Computed values

crystal  space group  system  method  remark  result
Sc₄Ni₆SiGe  No. 164  [11-20] axis strained uniaxially by -0.8%  r2SCAN  -  average transverse strain 0.181 %
AlPd2Cu  P4/mmm  -  LDA  -  C13 167.9 GPa; C33 250.2 GPa; C44 112.7 GPa; Poisson's ratio (Voigt–Reuss–Hill average) 0.316; longitudinal sound velocity v_l (polycrystalline) 5.673 km/s; polycrystalline shear wave velocity 2.945 km/s
IrCo₃Ru  No. 160  -  PBEsol  -  spin polarisation in the vicinity of the Fermi level -12.74 %; maximum local spin moment 1.524 Bohr magnetons
BaMn2PBi  I4mm  -  r2SCAN  not the ground state  density of electronic states g(E) within roughly 0.2 eV on either side of the Fermi level 0.524 states/eV per atom; spin polarisation in the vicinity of the Fermi level -11.18 %; maximum local spin moment 2.462 Bohr magnetons
CaAgAs  No. 187  -  MS-PBEl  -  density of electronic states g(E) within roughly 0.2 eV on either side of the Fermi level 0.218 states/eV per atom; ⟨v_F⟩ 4.331 10⁵ m/s; structural energy difference relative to the P63mc form 55.75 meV per atom
Rb₂LiAuH₆  No. 139  [100] axis strained uniaxially by -0.5%  HSE06  doubtful  hole eff. mass (directional harmonic avg.) 0.861 m_0
Ga₂NP  No. 8  -  optB88-vdW  -  density of electronic states g(E) within roughly 0.4 eV on either side of the Fermi level 0.030 states/eV per atom
Ba3SrTi4O10  I4/mmm  -  MACE-MPA-0 (machine-learned potential)  -  volume 14.7 Å³/atom
BaNiGe3  I4mm  -  PBEsol  -  volume 19.6 Å³/atom
SbMnSe₅  No. 11  -  r2SCAN+rVV10  -  calculated density 5.477 g/cm³; average distance from each atom to its closest neighbor 2.498 Å; unit-cell parameter a 9.317 Å; lattice parameter b 3.710 Å; unit-cell edge length c 10.60 Å; cell angle beta (conventional cell) 109.0 deg
Cu₄In₂Al₂S₆TeSe  No. 1  -  GLLB-SC  -  calculated electronic band gap 1.90 eV
Ta₅BSn₃  No. 193  -  r2SCAN  -  calculated density 13.44 g/cm³; average distance from each atom to its closest neighbor 2.586 Å; unit-cell parameter a 8.150 Å; unit-cell edge length c 5.462 Å; average Ta-site bond length (first coordination sphere) 2.678 Å
KCaTi2O6  P4/mmm  -  GAM  -  density of electronic states g(E) within roughly 0.2 eV on either side of the Fermi level 0.484 states/eV per atom
In₅Ga₃Se₇S  No. 156  +0.8% isotropic strain within the (0001) plane  HSE06+D3  -  calculated minimum direct band gap 1.181 eV; total energy per atom referenced to zero strain 0.839 meV per atom; average in-plane stress (tensile positive) 0.698 GPa
Ba₂Al₂O₅  No. 123  pressure: 5 GPa  rigid-ion Morse (force field)  -  volume 12.9 Å³/atom
EuSe2  Immm  -  r2SCAN  -  formation enthalpy -1.54 eV/atom
titanium digermanide (TiGe₂)  No. 139  -  PBEsol  doubtful: the cell is unstable against strain in DFT  C11 97.92 GPa; C12 164.2 GPa; C13 86.62 GPa; C33 209.3 GPa; C44 101.6 GPa
PtZr₃S₆Se₂  No. 166  +1.6% strain along [0001], no Poisson relaxation  r2SCAN50  -  calculated electronic band gap 3.34 eV
antimony selenobromide (SbSeBr)  No. 186  -  HSE06+D3  -  C33 18.43 GPa; C44 5.18 GPa; Poisson's ratio (Voigt–Reuss–Hill average) 0.267
WRhNi2  I4/mmm  -  AM05  -  volume 12.3 Å³/atom
Hf₂TaTe₆  No. 12  -  r2SCAN+D3(BJ)  -  calculated density 8.009 g/cm³; average distance from each atom to its closest neighbor 2.836 Å; unit-cell parameter a 17.84 Å; lattice parameter b 3.858 Å; unit-cell edge length c 8.291 Å; cell angle beta (conventional cell) 108.7 deg
La₂GaNiO₆  No. 148  -  HSE06  -  calculated electronic band gap 0.00 eV
ordered Sn₀.₂₅Ge₀.₇₅  No. 160  -  r2SCAN  -  unit-cell parameter a 4.179 Å; unit-cell edge length c 40.97 Å; calculated density 5.411 g/cm³; average distance from each atom to its closest neighbor 2.521 Å
InGaAl₈As₄P₆  No. 6  -  HSE06  -  volume 21.9 Å³/atom